{"compound": "bilayer of MoSSe (S-Mo-Se from the bottom) on MoSSe (Se-Mo-S from the bottom) midway between AbA BcB and AbA CaC stacking", "system": "site letters run upward, cations lowercase and anions uppercase, external field D/ε0 measured along the upward surface normal, nuclei fixed", "method": "rev-vdW-DF2", "remark": "not checked against measurements", "ΔE relative to AbA BcB stacking at 2 V/nm [meV per unit cell]": 16.96}
{"compound": "the gas-phase reaction Ta(NEtMe)5 + H2O → Ta(NEtMe)4(OH) + HNEtMe", "method": "ωB97M(2)//PBE0-D3(BJ)", "remark": "not checked against measurements", "enthalpy change of the reaction at 298 K [kJ mol⁻¹]": -44.6}
{"compound": "CCN* → CN* + C* on the Si-terminated (011) surface of MnP-type RhSi (b < a < c)", "method": "harmonic transition-state theory on optB88-vdW//rev-vdW-DF2", "remark": "the same calculation in rev-vdW-DF2 missed its lab check on barriers", "log10(k_f/s⁻¹) at 200 °C": -7.0, "log10(k_f/s⁻¹) at 300 °C": -3.5, "log10(k_f/s⁻¹) at 400 °C": -1.0, "log10 of the reverse rate constant in s⁻¹ at 300 °C, per site at unit coverages": 0.3}
{"compound": "amorphous SiO2 with 4.1 OH per 100 Å² of surface", "system": "reaction O-[C2H6ClSi]* + HfCl4 → O-HfCl3* + [C2H6ClSi]Cl at a full inhibitor layer of dichlorodimethylsilane (bound by SiMe2Cl2 + H* → SiC2H6Cl* + HCl; 2.8 per nm²), A = 1.45 nm², P = 10 Pa", "method": "transition-state theory on optB88-vdW//r²SCAN+rVV10", "remark": "not checked against measurements; one patch of a glass that a learned potential made; the slab has a lower form; with estimated vibrations", "log10 of the forward rate constant from the adsorbed state (s⁻¹) at 250 °C": -5.5}
{"compound": "low-density a-InGaZnO4 model with ρ = 5.53 g·cm⁻³", "system": "O atom (bonded to 2 In and 2 Zn; 3.87 Å from the defect) at interstitial H (charge -1; as H on metal; nearest metals Zn at 1.6 Å, Zn at 1.7 Å, In at 3.2 Å, In at 3.4 Å and Zn at 3.4 Å)", "method": "LAK on r²SCAN geometries", "remark": "such values missed their lab check; a learned potential made the glass; usually not the lowest form at this charge; the sign means little, as η is near 1", "C_Q(¹⁷O) [MHz]": 0.91}
{"compound": "a free-standing (-111) film of 8 cation layers cut from monoclinic (P21/c) HfO2", "system": "with 4 × (O replaced by 2 F) on each face per 44 Å² cell", "method": "r²SCAN+rVV10", "remark": "not checked against measurements", "cation Bader charge averaged over cation layer 1 on both sides (layer 1 = outermost) [e]": 2.73, "cation Bader charge averaged over cation layer 2 on both sides (layer 1 = outermost) [e]": 2.66, "cation Bader charge averaged over cation layer 3 on both sides (layer 1 = outermost) [e]": 2.66, "cation Bader charge averaged over cation layer 4 on both sides (layer 1 = outermost) [e]": 2.66}
{"compound": "[CrOF4(OH)]⁻ + HF = [CrOF5]⁻ + H2O (aqueous)", "method": "PBE0-D3(BJ)/SMD//B3LYP-D4 with 12 explicit outer waters", "remark": "not checked against measurements, and ωB97M-V/SMD's mean absolute error on binding constants is 1.8 log units; a relaxation didn't converge; a species often fell apart among outer waters", "log K at 25 °C": -5.2}
{"compound": "amorphous Si3N4 with 4.3 NH2 and 4.3 NH per 100 Å² of surface", "system": "reaction N-H* + Ru(dmbd)(CO)3 → N-Ru(CO)3(dmbd·H)* (Ru(dmbd)(CO)3 = tricarbonyl(2,3-dimethylbutadiene)ruthenium), A = 1.16 nm², P = 10 Pa", "method": "transition-state theory on r²SCAN+rVV10", "remark": "this method missed its lab check on sticking probabilities; a lower path may exist; its edge-sharing tetrahedra may be unusually reactive; one patch of a glass that a learned potential made; the slab has a lower form; with estimated vibrations", "log10(A / s⁻¹) for the reaction from the adsorbed state at 250 °C": 13.6, "log10 of the forward rate constant from the adsorbed state (s⁻¹) at 250 °C": -4.1}
{"compound": "decomposition of surface-bound CH3CHC(O)CCHCHC to surface-bound CH3CC(O)CCHCHC and hydrogen adatom on Ir(111)", "method": "harmonic transition-state theory on r²SCAN+rVV10//rev-vdW-DF2", "remark": "the same calculation in rev-vdW-DF2 missed its lab check on barriers", "log10(k_f/s⁻¹) at 200 °C": 8.9, "log10(k_f/s⁻¹) at 300 °C": 9.7, "log10(k_f/s⁻¹) at 400 °C": 10.3, "log10 of the reverse rate constant in s⁻¹ at 300 °C, per site at unit coverages": 7.2}
{"compound": "the reaction Ru(EtCp)(dmpd)* → Ru(EtCp)* + dmpd* on Ru(0001) precovered with 5.0 H per nm²", "system": "1.59 nm² cell, dmpd: 2,4-dimethylpentadienyl", "method": "optB88-vdW//rev-vdW-DF2", "remark": "the same calculation in rev-vdW-DF2 missed its lab check on clean surfaces' barriers; the search may have missed a lower arrangement of the layer; DFT didn't follow the whole path", "reaction barrier measured from the adsorbed reactant [eV]": 0.71}
{"compound": "reaction CCN* → C2* + N* on Ru/Si-terminated CsCl-type RuSi(110)", "method": "r²SCAN+rVV10//rev-vdW-DF2", "remark": "the same calculation in rev-vdW-DF2 missed its lab check; a much lower path may exist", "reaction barrier measured from the adsorbed reactant [eV]": 2.23}
{"compound": "A-type La2O3", "system": "vacancy on the O sublattice, O site, CN = 4 (La), d_avg = 2.39 Å, M = 0 μB (q = +2), 1 μB (q = +1), metastable at q = +1", "method": "HISS", "remark": "from an extrapolated curve; such barriers missed their lab check, and real ones can be far lower", "classical barrier for electron capture at charge state +2 (configuration-coordinate diagram) [eV]": 0.03}
{"compound": "clean TiN(100) surface", "system": "reaction [C4H9O3P]H* + MoCl5 → [C4H9O3P]MoCl4* + HCl at a full inhibitor layer of butylphosphonic acid (bound by BuPO3H2 → PC4H10O3* + ½ H2; 5.6 per nm²), less one molecule per cell,, lateral cell area: 1.78 nm²", "method": "optB88-vdW//r²SCAN+rVV10", "remark": "not checked against measurements; an unconfirmed saddle", "transition-state energy referenced to the reactants at infinite separation [eV]": -0.35}
{"compound": "gaseous Te(NHMe)2", "system": "name: bis(methylamido)tellurium", "method": "ωB97M-V without VV10//ωB97X-D3(BJ)", "dipole moment [D]": 1.82}
{"compound": "the reaction Mo((CH3)3CN)2* + O* → Mo(CH3C(CH2)(CH3)N)((CH3)3CN)* + OH* on Mo(321)", "method": "harmonic transition-state theory on optB88-vdW//rev-vdW-DF2", "remark": "the same calculation in rev-vdW-DF2 missed its lab check on barriers", "base-10 logarithm of the per-site forward rate constant in s⁻¹ at 200 °C and unit coverages": 1.0, "base-10 logarithm of the per-site forward rate constant in s⁻¹ at 300 °C and unit coverages": 3.1, "base-10 logarithm of the per-site forward rate constant in s⁻¹ at 400 °C and unit coverages": 4.5, "log10 of the reverse rate constant in s⁻¹ at 300 °C, per site at unit coverages": 1.1}
{"compound": "an extra F atom in amorphous Ti37Al27C36", "system": "in one cell, at the most stable site, with nearby atoms Al 1.77, Al 1.81, Al 2.56 Å away, without zero-point energy", "method": "RPBE on rescaled r²SCAN geometries", "remark": "not checked against measurements; a learned potential made the glass", "solution energy E_sol at the lowest-energy site (per atom, referenced to F2 gas) [eV]": -3.65}
{"compound": "rutile TiO2 with 2 Er for Ti and 1 O vacancy in 12 formula units", "system": "lowest arrangement found, stress-free, space group Pm, the ideal rutile cell's axes a ≤ b", "method": "DFT-PBEsol", "remark": "not checked against measurements; the rutile cell can't hold a distortion that may lower it; functionals disagree on whether it's polar; the cell is polar, so this may be a frozen ferroelectric's response; its symmetry isn't settled; undoped rutile TiO2 comes out much too soft; includes local shifts around the defects", "ionic contribution to the polarization based on formal charges [μC/cm2]": 8.8}
{"compound": "*CoH(PF3)2 → *Co(PF3)2 + *H on CoSi2(111) (Si-terminated)", "method": "r²SCAN+rVV10//rev-vdW-DF2", "remark": "the same calculation in rev-vdW-DF2 missed its lab check", "reaction barrier measured from the adsorbed reactant [eV]": 0.09}
{"compound": "Mo((CH3)3CN)2 adsorbed on Si-terminated tetragonal MoSi2(112)", "method": "r²SCAN+rVV10//rev-vdW-DF2", "remark": "the same calculation in rev-vdW-DF2 missed its lab check", "E_f (vs. Mo(s), CH4(g), NH3(g), H2(g)) [eV]": 4.52}
{"compound": "the third transition state in the aqueous oxidation of the Si-Sn bond of SiH2(OH)-SnH3 (a cluster model of SiGeSn) by HO2⁻", "system": "3 further explicit waters, etchant at 1 mol/L, multistep oxidation; at this point: Sn-O forms and O-O breaks", "method": "B3LYP-D4/C-PCM", "length of the Si–Sn bond to the leaving group [Å]": 4.943, "abs(ν_imag) [1/cm]": 483}
{"compound": "gas-phase reaction Be(OMe)2 → Be(OMe) + OMe", "method": "PBE0-D3(BJ)", "remark": "not checked against measurements", "enthalpy of bond dissociation at 298 K [kJ mol⁻¹]": 479.4, "ΔS of reaction at T = 298 K and p = 1 bar [J/(mol K)]": 126}
{"compound": "sapphire (Al2O3)", "system": "O self-interstitial, charge -1, spin 1/2, about C2 symmetry, nucleus: Al with 6 O at 1.82 to 2.02 Å, 3.95 Å from the atom with the most spin, mean of 2 alike", "method": "hybrid DFT (HSE06)", "remark": "this charge is never the stable one", "e²qQ/h of ²⁷Al [MHz]": -8.79, "EFG asymmetry parameter η": 0.30, "Voronoi spin population of the atom [electrons]": 0.003, "s-projected spin magnetization within the atom's PAW sphere [electrons]": 0.001, "l = 1 component of the spin population in the atom's PAW sphere [electrons]": 0.002, "N_d↑ − N_d↓ in the atom's PAW sphere [electrons]": 0.001}
{"compound": "B3 AlAs", "system": "Si-for-Al substitution, in the q = +1 charge state", "method": "DFT (r2SCAN)", "off-center displacement of Si [Å]": 0.00}
{"compound": "dangling bond on a germanium atom with two Ge and one O nearest neighbors, in the vicinity of the GeO2/Ge(001) interface", "system": "0.9 Å into the Ge from interface 1, total charge 0, reaction: Ge• + H2 → Ge-H + H", "method": "LC-ωPBE", "remark": "one path at one site in one model; the released atom ends up bonded, not free; not checked against measurements", "forward activation energy [eV]": 1.20}